[r2SCAN+rVV10] a bilayer of H-MoSTe (S-Mo-Te from the bottom) on MoSe2 with its upper layer shifted 5/6 of the cell's long diagonal from AbA AcA stacking, sites lettered from the bottom, anions in capitals, strained to a common lattice, AbA BaB is at 1/3 (remark: not checked against measurements): relative energy with respect to AbA BaB stacking = 48.96 meV per unit cell, van der Waals gap (distance between facing atomic planes) = 3.495 Å, Δφ (electrostatic potential in vacuum, above minus below) = 1444.7 mV
[HSE06-D3(BJ) on r2SCAN+rVV10 geometries] bilayer of WSSe (Se-W-S from the bottom) on MoSSe (S-Mo-Se from the bottom) in AbA CbC stacking, stacking listed bottom to top, anions in uppercase, layers strained to a common in-plane lattice constant (remark: not checked against measurements; sensitive to the layer spacing, which this method didn't relax): relative energy with respect to AbA BaB stacking = 41.33 meV per unit cell
[rev-vdW-DF2] monolayer WSe2 capped with one layer of H-MoSTe (inner Te, central Mo, outer S) in the AbA CbC arrangement, stacking listed bottom to top, anions in uppercase, layers strained to a common in-plane lattice constant (remark: not checked against measurements; sensitive to the choice of valence shells): relative energy with respect to AbA BaB stacking = 39.13 meV per unit cell, van der Waals gap (distance between facing atomic planes) = 3.539 Å
[rev-vdW-DF2] bilayer of MoSSe (S-Mo-Se from the bottom) on WSe2 midway between AbA BaB and AbA CbC stacking, stacking listed bottom to top, anions in uppercase, layers strained to a common in-plane lattice constant (remark: not checked against measurements; sensitive to the choice of valence shells): relative energy with respect to AbA BaB stacking = 23.03 meV per unit cell, van der Waals gap (distance between facing atomic planes) = 3.213 Å
[rev-vdW-DF2] antiparallel bilayer of H-WTe2 on H-MoTe2 in AbA CbC stacking, stacking listed bottom to top, anions in uppercase, layers strained to a common in-plane lattice constant (remark: not checked against measurements; sensitive to the choice of valence shells): relative energy with respect to AbA BaB stacking = 46.75 meV per unit cell, van der Waals gap (distance between facing atomic planes) = 3.615 Å
[r2SCAN+rVV10] bilayer of H-WSTe (Te-W-S from the bottom) on WSe2 with its upper layer shifted 5/6 of the cell's long diagonal from AbA AcA stacking, sites lettered from the bottom, anions in capitals, strained to a common lattice, AbA BaB is at 1/3 (remark: not checked against measurements): relative energy with respect to AbA BaB stacking = 55.56 meV per unit cell, van der Waals gap (distance between facing atomic planes) = 3.834 Å, Δφ (electrostatic potential in vacuum, above minus below) = -1393.7 mV
[r2SCAN+rVV10] bilayer of MoSSe (S-Mo-Se from the bottom) on MoSSe (Se-Mo-S from the bottom) with its upper layer shifted 5/12 of the cell's long diagonal from AbA AcA stacking, sites lettered from the bottom, anions in capitals, AbA BaB is at 1/3 (remark: not checked against measurements): relative energy with respect to AbA BaB stacking = 8.71 meV per unit cell, van der Waals gap (distance between facing atomic planes) = 3.151 Å
[HSE06-D3(BJ) on r2SCAN+rVV10 geometries] bilayer of WSSe (S-W-Se from the bottom) in AbA CbC stacking, sites labeled bottom to top, uppercase for anions and lowercase for cations (remark: not checked against measurements; sensitive to the layer spacing, which this method didn't relax): relative energy with respect to AbA BaB stacking = 29.32 meV per unit cell
[r2SCAN+rVV10] AbA-CbC-stacked bilayer of Janus MoSSe (Se-Mo-S, bottom to top) on MoSe2, stacking listed bottom to top, anions in uppercase, layers strained to a common in-plane lattice constant (remark: not checked against measurements): relative energy with respect to AbA BaB stacking = 22.05 meV per unit cell, van der Waals gap (distance between facing atomic planes) = 3.380 Å, Δφ (electrostatic potential in vacuum, above minus below) = -723.9 mV, wavenumber of the rigid-layer shear mode = 11.9 cm^-1, LB mode frequency (rigid-layer approximation) = 27.8 cm^-1, electron transfer between the layers (positive when the upper layer gains electrons) = -0.21 ×10¹² cm⁻²
[rev-vdW-DF2] antiparallel bilayer of MoSe2 in AbA AcA stacking, sites labeled bottom to top, uppercase for anions and lowercase for cations (remark: not checked against measurements; sensitive to the choice of valence shells): relative energy with respect to AbA BaB stacking = 76.08 meV per unit cell, van der Waals gap (distance between facing atomic planes) = 3.749 Å
[rev-vdW-DF2] antiparallel bilayer of H-MoTe2 midway between AbA BaB and AbA CbC stacking, sites labeled bottom to top, uppercase for anions and lowercase for cations (remark: not checked against measurements; sensitive to the choice of valence shells): relative energy with respect to AbA BaB stacking = 41.26 meV per unit cell, van der Waals gap (distance between facing atomic planes) = 3.621 Å
[DFT (LDA)] bilayer of WSSe (Se-W-S from the bottom) on WSe2 in AbA AcA stacking, stacking listed bottom to top, anions in uppercase, layers strained to a common in-plane lattice constant (remark: not checked against measurements): relative energy with respect to AbA BaB stacking = 72.13 meV per unit cell, van der Waals gap (distance between facing atomic planes) = 3.770 Å, Δφ (electrostatic potential in vacuum, above minus below) = -686.1 mV